DFT results

With r2SCAN meta-GGA, we obtain for ZrVSi [P4/nmm] a mean Bader charge (Zr) of 1.31 e, a mean Bader charge (V) of 0.56 e and a mean Bader charge (Si) of -1.87 e.

With r2SCAN meta-GGA, we obtain for Sc2NbNi9 [P4/mmm] a mean Bader charge (Sc) of 1.50 e, a mean Bader charge (Nb) of 1.27 e and a mean Bader charge (Ni) of -0.48 e.